First-principles data

- additional N atom in a-W2N, average over simulation cells, zero-point energy not included: RPBE on rescaled r²SCAN geometries (remark: not checked against measurements; the glass itself settled at a site, which makes this unsure; the glass itself settled at a saddle, which makes this unsure; leaves out a cell with no converged saddle; exchange with the host's own atoms wasn't searched, and may be easier; for H in metallic glasses such barriers are mostly above the measured ones; a learned potential made the glass) activation energy of diffusion 2.40 eV
- an extra H atom in amorphous Pd78Cu6Si16, mean over cells, without zero-point energy: PBEsol on rescaled r²SCAN geometries (remark: the same calculation in r2SCAN missed its lab check on diffusion barriers; a lowest site has an imaginary mode, so a lower one may exist; for H in metallic glasses such barriers are mostly above the measured ones; a learned potential made the glass) activation energy of diffusion 0.36 eV
- additional O atom in a-Ru70Ta30, average over simulation cells, zero-point energy not included: RPBE on rescaled r²SCAN geometries (remark: not checked against measurements; a most stable site has a host atom moved to another place, and a lower one may have been missed; for H in metallic glasses such barriers are mostly above the measured ones; a learned potential made the glass) activation energy of diffusion 1.78 eV
- additional O atom in a-Ti37Al27C36, average over simulation cells, zero-point energy not included: r2SCAN (remark: not checked against measurements; the glass itself settled at a site, which makes this unsure; a site's energy may be too low, if the glass itself settled; a most stable site has a host atom moved to another place, and a lower one may have been missed; for H in metallic glasses such barriers are mostly above the measured ones; a learned potential made the glass) activation energy of diffusion 1.61 eV
- additional F atom in a-W2N, average over simulation cells, zero-point energy not included: r2SCAN (remark: not checked against measurements; the glass itself settled at a site, which makes this unsure; a most stable site has a host atom moved to another place, and a lower one may have been missed; a cell of the glass isn't fully settled; leaves out a cell with no converged saddle; for H in metallic glasses such barriers are mostly above the measured ones; a learned potential made the glass) activation energy of diffusion 2.91 eV
- additional Cl atom in a-MoN, average over simulation cells, zero-point energy not included: PBEsol on rescaled r²SCAN geometries (remark: not checked against measurements; a site's energy may be too low, if the glass itself settled; a most stable site has a host atom moved to another place, and a lower one may have been missed; the glass itself settled at a site, which makes this unsure; leaves out a cell with no converged saddle; for H in metallic glasses such barriers are mostly above the measured ones; a learned potential made the glass) activation energy of diffusion 4.46 eV
- additional O atom in a-Ir45Ta55, average over simulation cells, zero-point energy not included: RPBE on rescaled r²SCAN geometries (remark: not checked against measurements; a site's energy may be too low, if the glass itself settled; for H in metallic glasses such barriers are mostly above the measured ones; a learned potential made the glass) activation energy of diffusion 2.01 eV
- an extra F atom in amorphous WSi2, in one cell, at the highest saddle of the easiest endless path, with nearby atoms Si 1.70, W 2.15, Si 2.49 Å away, without zero-point energy: r2SCAN (remark: not checked against measurements; a most stable site has a host atom moved to another place, and a lower one may have been missed; an unconverged hop may be higher; for H in metallic glasses such barriers are mostly above the measured ones; a learned potential made the glass) activation energy of diffusion 2.60 eV
- additional F atom in a-Ta2N, in one cell, at the highest saddle of the easiest endless path, with nearby atoms Ta 2.03, Ta 2.08, Ta 2.27, N 2.31 Å away, without zero-point energy: PBEsol on rescaled r²SCAN geometries (remark: not checked against measurements; a cell of the glass isn't fully settled; a most stable site has a host atom moved to another place, and a lower one may have been missed; for H in metallic glasses such barriers are mostly above the measured ones; a learned potential made the glass) activation energy of diffusion 3.38 eV
- additional F atom in a-Ti37Al27C36, average over simulation cells, zero-point energy not included: PBEsol on rescaled r²SCAN geometries (remark: not checked against measurements; a cell of the glass isn't fully settled; the glass itself settled at a site, which makes this unsure; a site's energy may be too low, if the glass itself settled; a most stable site has a host atom moved to another place, and a lower one may have been missed; for H in metallic glasses such barriers are mostly above the measured ones; a learned potential made the glass) activation energy of diffusion 1.47 eV
- additional N atom in a-Ta36Si14N50, average over simulation cells, zero-point energy not included: PBEsol on rescaled r²SCAN geometries (remark: not checked against measurements; the glass itself settled at a site, which makes this unsure; a saddle's energy may be too low, if the glass itself settled; a cell of the glass isn't fully settled; exchange with the host's own atoms wasn't searched, and may be easier; for H in metallic glasses such barriers are mostly above the measured ones; a learned potential made the glass) activation energy of diffusion 2.65 eV
- an extra F atom in amorphous Ta4N5, in one cell, at the highest saddle of the easiest endless path, with nearby atoms Ta 2.18, Ta 2.21, N 2.29, N 2.42, N 2.43 Å away, without zero-point energy: RPBE on rescaled r²SCAN geometries (remark: not checked against measurements; a most stable site has a host atom moved to another place, and a lower one may have been missed; for H in metallic glasses such barriers are mostly above the measured ones; a learned potential made the glass) activation energy of diffusion 3.44 eV
- additional O atom in a-Ta50Si20N30, one simulation box, energy maximum along the lowest-barrier percolating route, surrounded by Ta at 1.96, 1.96 and 1.97 Å, before zero-point correction: PBEsol on rescaled r²SCAN geometries (remark: not checked against measurements; the glass itself settled at a site, which makes this unsure; for H in metallic glasses such barriers are mostly above the measured ones; a learned potential made the glass) activation energy of diffusion 2.45 eV